Simulation summary

Crystal & Space group & Case & Functional & Result \\
\hline
monoclinic Ag2HgS2SnTe2 & C2 & - & HSE06 hybrid DFT & calculated least direct gap 0.83 eV; calculated band gap with spin-orbit coupling 0.71 eV \\
Ta2NiRh5 & Pbam & compare: elements & DFT-LDA & calculated band gap in LDA 0.00 eV \\
monoclinic FeK2NaO3 & C2/m & - & r2SCAN meta-GGA & density 3.02 g/cm³; energy above competing phases 38 meV/atom; cohesive energy 3.91 eV/atom \\
K3SbS3 & P213 & - & r2SCAN meta-GGA & formation energy -1.17 eV per atom \\